Simulation summary

rev-vdW-DF2 predicts that 6R-tantalum(IV) sulfide [R3m] has a density of states within about 0.4 eV of the Fermi level of 0.521 states/eV per atom. HSE03 predicts that substitutional B on the N site (next to 3 Hf and 3 Zr) in rhombohedral HfZrNbN₂ [R3m] (B doping level: 25%) has a density of states within about 0.4 eV of the Fermi level of 0.374 states/eV per atom. DFT (r2SCAN) predicts that a neutral Nb vacancy (next to 1 C and 5 N) in orthorhombic Nb₃CN₂ [Cmc2₁] (24-atom host supercell) has a density of states within about 0.4 eV of the Fermi level of 0.327 states/eV per atom. MS1 gives cubic Mn₃Sn [Fm3̄m] (remark: not the ground state) a density of states within about 0.4 eV of the Fermi level of 0.932 states/eV per atom, a spin polarisation near the Fermi level of -57.91 % and a largest spin moment on one atom of 3.755 μB. When Mn3Sn (phase not stated) is measured, the ordered moment is 3 μB (for Mn, approximate, non-collinear 120 degree order).